Calculated properties

According to DFT (r2SCAN), Nd2Zn6Sn3 (space group P-62m, hexagonal) has an average volume per atom of 21.2 Å³ per atom.